When O2 adsorbed on Si-terminated tetragonal MoSi2(112) is calculated with detailed balance with unit sticking on optB88-vdW//rev-vdW-DF2 (remark: the same calculation in rev-vdW-DF2 missed its lab check on binding energies; the surface itself rearranges; some starts fell apart, so it may be short-lived), the log10 of the desorption rate constant in s⁻¹ (200 °C) is -9.6, the log10 of the desorption rate constant in s⁻¹ (300 °C) is -5.0 and the log10 of the desorption rate constant in s⁻¹ (400 °C) is -1.9. When CH$_{3}$I* on N/Ti-terminated TiN(100) is calculated with detailed balance with unit sticking on optB88-vdW//rev-vdW-DF2 (remark: the same calculation in rev-vdW-DF2 missed its lab check on binding energies), the log10 of the desorption rate constant in s⁻¹ (200 °C) is 9.1, the log10 of the desorption rate constant in s⁻¹ (300 °C) is 10.1 and the log10 of the desorption rate constant in s⁻¹ (400 °C) is 10.7. When SiF$_{4}$ adsorbed on the NiSi (010) facet terminated by nickel and silicon (b axis shortest, c axis longest) is calculated with detailed balance with unit sticking on optB88-vdW//rev-vdW-DF2 (remark: the same calculation in rev-vdW-DF2 missed its lab check on binding energies), the log10 of the desorption rate constant in s⁻¹ (200 °C) is 12.4, the log10 of the desorption rate constant in s⁻¹ (300 °C) is 12.7 and the log10 of the desorption rate constant in s⁻¹ (400 °C) is 12.9. When CHCOH/Rh(111) is calculated with detailed balance with unit sticking on r2SCAN+rVV10//rev-vdW-DF2 (remark: the same calculation in rev-vdW-DF2 missed its lab check on binding energies; the slab's lower magnetic state isn't used), the log10 of the desorption rate constant in s⁻¹ (200 °C) is -21.9, the log10 of the desorption rate constant in s⁻¹ (300 °C) is -15.0 and the log10 of the desorption rate constant in s⁻¹ (400 °C) is -10.1. We ran detailed balance with unit sticking on rev-vdW-DF2 on N2 adsorbed on Al/Ir-terminated IrAl(110) (remark: this method missed its lab check on binding energies) and found that its log10 of the desorption rate constant in s⁻¹ (200 °C) is 9.8, its log10 of the desorption rate constant in s⁻¹ (300 °C) is 10.7 and its log10 of the desorption rate constant in s⁻¹ (400 °C) is 11.4. We ran detailed balance with unit sticking on rev-vdW-DF2 on Co(tmeda)Cl2 adsorbed on Co(0001) (tmeda: tetramethylethylenediamine) (remark: this method missed its lab check on binding energies; a bond is so stretched that an adsorbate may be little more than its pieces; some starts fell apart, so it may be short-lived) and found that its log10 of the desorption rate constant in s⁻¹ (200 °C) is -13.2, its log10 of the desorption rate constant in s⁻¹ (300 °C) is -7.6 and its log10 of the desorption rate constant in s⁻¹ (400 °C) is -3.7. We ran detailed balance with unit sticking on r2SCAN+rVV10//rev-vdW-DF2 on AlCp adsorbed on Al-terminated Al3Ta(110) (remark: the same calculation in rev-vdW-DF2 missed its lab check on binding energies) and found that its log10 of the desorption rate constant in s⁻¹ (200 °C) is -0.6, its log10 of the desorption rate constant in s⁻¹ (300 °C) is 2.3 and its log10 of the desorption rate constant in s⁻¹ (400 °C) is 4.3. When adsorbed CH$_{3}$CH(CH$_{3}$)NCHCH$_{3}$ on Si-terminated CoSi$_{2}$(111) is calculated with detailed balance with unit sticking on rev-vdW-DF2 (remark: this method missed its lab check on binding energies), the log10 of the desorption rate constant in s⁻¹ (200 °C) is 6.7, the log10 of the desorption rate constant in s⁻¹ (300 °C) is 8.8 and the log10 of the desorption rate constant in s⁻¹ (400 °C) is 10.3.